First-principles data

GGA-PBE run on CdS in #194, at 3 GPa finished: H − H_WZ = 88.67 meV per atom
GGA-PBE run on AlN in #187, at 3 GPa finished: H − H_WZ = 788.5 meV per atom
MACE-MPA-0 (machine-learned potential) run on MgTe in F-43m, at 3 GPa finished: H − H_WZ = -0.670 meV per atom
PET-OMat-S (machine-learned potential) run on SiGe in I-4m2, at 2 GPa finished: H − H_WZ = 261.2 meV per atom